Crystal	Case	Method	Remark	non-dissociative adsorption energy (negative if bound) [eV]
bare molybdenum(110)	MoCl5 adsorbed on a full inhibitor layer of p-toluidine (bound by toluidine → C7H8N* + ½ H2; 2.0 per nm²), less one molecule per cell,, 1.54 nm² cell	rev-vdW-DF2//r²SCAN+rVV10	not checked against measurements	-5.12
amorphous SiO2 with 4.1 OH per 100 Å² of surface	(1,3-cyclohexadiene)(p-cymene)ruthenium adsorbed on a full inhibitor layer of acetic acid (bound by AcOH + OH* → C2H3O2* + H2O; 3.4 per nm²), less one molecule per cell,, 1.45 nm² cell	optB88-vdW//r²SCAN+rVV10	not checked against measurements; one patch of a glass that a learned potential made; the slab has a lower form	-1.21
bare W(110)	MoF6 adsorbed on a full inhibitor layer of butanethiol (bound by BuSH → C4H9* + S* + ½ H2; 2.7 per nm²), less one molecule per cell,, 1.48 nm² cell	rev-vdW-DF2//r²SCAN+rVV10	not checked against measurements	-2.70
amorphous Si3N4 with 4.3 NH2 and 4.3 NH per nm²	bis(tert-butylimido)bis(dimethylamido)molybdenum adsorbed on a full inhibitor layer of acetic acid (bound by AcOH + NH2* → C2H3O2* + NH3; 4.3 per nm²), less one molecule per cell,, 1.16 nm² cell	HSE06-D3(BJ)//r²SCAN+rVV10	not checked against measurements; one patch of a glass that a learned potential made; the slab has a lower form	-1.03
amorphous WO3 with 4.1 OH per nm² (a model of tungsten's native oxide)	ethanol adsorbed, 1.46 nm² cell	rev-vdW-DF2//r²SCAN+rVV10	not checked against measurements; one patch of a glass that a learned potential made	-0.89
(2×2)-O/Ru(0001) with 1/4 ML of O at hcp sites	MoO2Cl2 adsorbed, 1.01 nm² cell	r²SCAN+rVV10	not checked against measurements	-2.50
bare WC(0001), ending in W	HfCl4 adsorbed, 0.88 nm² cell	rev-vdW-DF2//r²SCAN+rVV10	not checked against measurements; a lower, reacted state exists; the adsorbed molecule has a nearly broken bond	-2.40
amorphous HfO2 with 6.7 OH per 100 Å² of surface	MoO2Cl2 adsorbed on a full inhibitor layer of butanethiol (bound by BuSH + OH* → C4H9S* + H2O; 3.3 per nm²), less one molecule per cell,, 1.19 nm² cell	optB88-vdW//r²SCAN+rVV10	not checked against measurements; one patch of a glass that a learned potential made	-1.20
amorphous InGaZnO4 with 6.9 OH per 100 Å² of surface	tetrakis(dimethylamido)hafnium adsorbed on a full inhibitor layer of aniline (bound by aniline + OH* → C6H6N* + H2O; 4.3 per nm²), less one molecule per cell,, 1.16 nm² cell	rev-vdW-DF2//r²SCAN+rVV10	not checked against measurements; one patch of a glass that a learned potential made; the slab has a lower form	-0.81
Si(100)-(2×1) with two Cl per dimer, one on each dimer atom	Ge2H6 adsorbed, 1.18 nm² cell	optB88-vdW//r²SCAN+rVV10	not checked against measurements	-0.34
hydroxylated ZrO2(-111) in the monoclinic phase, with 4.5 bridging OH/nm²	MoCl5 adsorbed on a full inhibitor layer of aniline (bound by aniline + OH* → C6H6N* + H2O; 2.3 per nm²), less one molecule per cell,, 1.33 nm² cell	rev-vdW-DF2//r²SCAN+rVV10	not checked against measurements; includes a rearrangement of the surface	-2.05
amorphous Al2O3 with 7.2 OH per nm²	MoO2Br2 adsorbed on a full inhibitor layer of aniline (bound by aniline + OH* → C6H6N* + H2O; 4.5 per nm²), 1.11 nm² cell	rev-vdW-DF2//r²SCAN+rVV10	not checked against measurements; one patch of a glass that a learned potential made; the slab has a lower form	-0.27
Cu2O(100) with a bridging OH density of 5.6 nm⁻², as a model of the native oxide on Cu	tetrakis(dimethylamido)hafnium adsorbed on a full inhibitor layer of bis(dimethylamino)dimethylsilane (bound by SiMe2(NMe2)2 + H* → SiC4H12N* + C2H7N; 1.4 per nm²), less one molecule per cell,, 1.43 nm² cell	r²SCAN+rVV10	not checked against measurements	-1.55
bare cobalt(0001)	bis(ethylcyclopentadienyl)ruthenium adsorbed on a full inhibitor layer of (dimethylamino)trimethylsilane (bound by SiMe3(NMe2) → SiC5H14N* + ½ H2; 2.0 per nm²), less one molecule per cell,, 1.47 nm² cell	r²SCAN+rVV10	not checked against measurements	-1.28
amorphous Ta2O5 with 4.7 OH per nm²	MoOCl4 adsorbed, 1.27 nm² cell	optB88-vdW//r²SCAN+rVV10	not checked against measurements; includes a surface proton's move; one patch of a glass that a learned potential made; the slab has a lower form	-1.65
clean TiN(100)	SiH2I2 adsorbed on a full inhibitor layer of butanethiol (bound by BuSH → C4H9S* + ½ H2; 5.6 per nm²), less one molecule per cell,, 1.78 nm² cell	optB88-vdW//r²SCAN+rVV10	not checked against measurements; the reference layer relaxed to a lower form	-0.55
w-CoO(0001) with a bridging OH density of 5.7 × 10¹⁴ cm⁻² (Co native oxide model)	pyridine adsorbed, 1.40 nm² cell	optB88-vdW//r²SCAN+rVV10	not checked against measurements; includes a rearrangement of the surface; this method nearly closes the oxide's gap	-1.20
bare platinum(111)	tetrakis(dimethylamido)hafnium adsorbed on a full inhibitor layer of butanethiol (bound by BuSH → C4H9S* + ½ H2; 5.4 per nm²), less one molecule per cell,, 1.67 nm² cell	rev-vdW-DF2//r²SCAN+rVV10	not checked against measurements	-0.69